Computed values

Formula, Space group, Functional, Result
LiSr2TcN4, P21/m, r²SCAN + SOC, valence spin splitting 0.00 meV; valence spin splitting coefficient α 0.00 eV Å; conduction spin splitting 0.00 meV; conduction spin splitting coefficient α 0.00 eV Å
BaAg2Te2, I4/mmm, r²SCAN + SOC, valence spin splitting 0.00 meV; valence spin splitting coefficient α 0.00 eV Å; conduction spin splitting 0.00 meV; conduction spin splitting coefficient α 0.00 eV Å
C5H2AgN5, Pna21, r²SCAN + SOC, valence spin splitting 0.00 meV; conduction spin splitting 1 meV
LaSb3Se6, P21/m, r²SCAN + SOC, valence spin splitting 0.00 meV; valence spin splitting coefficient α 0.00 eV Å; conduction spin splitting 0.00 meV; conduction spin splitting coefficient α 0.00 eV Å
alamosite (PbSiO3), -, r²SCAN + SOC, valence spin splitting 0.00 meV; valence spin splitting coefficient α 0.00 eV Å; conduction spin splitting 0.00 meV; conduction spin splitting coefficient α 0.00 eV Å
RbThTcN4, P21/m, r²SCAN + SOC, valence spin splitting 0.00 meV; valence spin splitting coefficient α 0.00 eV Å; conduction spin splitting 0.00 meV; conduction spin splitting coefficient α 0.00 eV Å
CaSnF4, P4/mmm, r²SCAN + SOC, valence spin splitting 0.00 meV; valence spin splitting coefficient α 0.00 eV Å; conduction spin splitting 0.00 meV; conduction spin splitting coefficient α 0.00 eV Å
C4H4N4O8, P-1, r²SCAN + SOC, valence spin splitting 0.00 meV; valence spin splitting coefficient α 0.00 eV Å; conduction spin splitting 0.00 meV; conduction spin splitting coefficient α 0.00 eV Å
C10H15AuClOP, P-1, r²SCAN + SOC, valence spin splitting 0.00 meV; valence spin splitting coefficient α 0.00 eV Å; conduction spin splitting 0.00 meV; conduction spin splitting coefficient α 0.00 eV Å
Ag4TiS4, I-42m, r²SCAN + SOC, valence spin splitting 4 meV; conduction spin splitting 0.00 meV
C7H4OBr2, P21/m, r²SCAN + SOC, valence spin splitting 0.00 meV; valence spin splitting coefficient α 0.00 eV Å; conduction spin splitting 0.00 meV; conduction spin splitting coefficient α 0.00 eV Å
RhSeBr, C2/m, r²SCAN + SOC, valence spin splitting 0.00 meV; valence spin splitting coefficient α 0.00 eV Å; conduction spin splitting 0.00 meV; conduction spin splitting coefficient α 0.00 eV Å